When HgGa2Te2Se2 (P1) is calculated with GGA-PBEsol, the hole mass (harmonic mean over directions) is 0.174 m_e, the shear modulus (Hill average) is 18.26 GPa, the Young's modulus (Hill average) is 46.15 GPa, the Poisson's ratio (Hill average) is 0.264 and the longitudinal speed of sound in a polycrystal is 3.011 km/s. We ran HSE on orthorhombic TiNbRh2Cu (Ama2) (keeping the TiNbCo2Cu lattice) and found that its calculated band gap is 0.00 eV. When Sc5SbBi4 (I4/m) is calculated with MACE-MPA-0 (machine-learned potential), the lowest optical phonon at the zone centre (negative if imaginary) is 48.33 cm⁻¹. When tetragonal Na2MgGeS4 (I-42m) is calculated with PET-MAD-S 1.6 (machine-learned potential), the volume is 20.6 Å³/atom. When MnIr3 (I4/mmm) (spins 120° spiral) is calculated with r²SCAN, the density of states within about 0.4 eV of the Fermi level is 0.795 states/eV per atom and the largest spin moment on one atom is 3.515 μB. When cubic CdAl7 (Fm-3m) is calculated with GGA-PBEsol (remark: without LO-TO splitting), the top optical phonon is 306 cm-1. We ran HSE on cubic niobium(II) sulfide (Fm-3m) and found that its density of states within about 0.2 eV of the Fermi level is 0.780 states/eV per atom and its mean Fermi velocity is 8.091 10⁵ m/s. We ran r²SCAN on orthorhombic Zr2CrHf2Mn (Cmcm) and found that its lowest optical phonon at the zone centre (negative if imaginary) is -106.2 cm⁻¹. When triclinic C14H16Cu2N8S4 (P-1) (P = 0.5 GPa) is calculated with CHGNet 0.3.0+D3(BJ) (machine-learned potential) (remark: without LO-TO splitting), the top optical phonon is 3353 cm-1. We ran r²SCAN on cubic LaIn3 (Pm-3m) and found that its calculated band gap is 0.00 eV. As measured, it has a band gap of 0 eV (AuCu3 type, a metal, no gap). We ran MACE-MPA-0 (machine-learned potential) on trigonal NaMnVF6 (P312) and found that its lowest optical phonon at the zone centre (negative if imaginary) is 101.0 cm⁻¹. We ran PET-OMat-S (machine-learned potential) on tetragonal VWGe (P4/nmm) and found that its energy of formation is 0.03 eV/atom. We ran HSE on orthorhombic Sr2LuInTe4 (Imma) (C2/m configuration, 46% heteroatomic pairs) and found that its calculated band gap is 0.63 eV. When NaGeP (R3m) is calculated with GGA-PBEsol, the calculated smallest direct gap is 1.531 eV. We ran GGA-PBEsol on trigonal Pb3Nb2TiO9 (P-3m1) (keeping the Ba3Nb2TiO9 lattice) and found that its density of states within about 0.4 eV of the Fermi level is 0.326 states/eV per atom, its shear modulus (Hill average) is 52.23 GPa, its Young's modulus (Hill average) is 141.5 GPa, its elastic constant C11 is 229.3 GPa, its elastic constant C12 is 126.4 GPa and its elastic constant C13 is 136.0 GPa. We ran r2SCAN+D3(BJ) on BaCu2Bi4 (Cmmm) (+1.6% biaxial strain in the (010) plane) and found that its density of states within about 0.2 eV of the Fermi level is 0.472 states/eV per atom, its energy relative to the unstrained cell is 3.623 meV/atom and its mean in-plane stress, positive in tension is 1.345 GPa.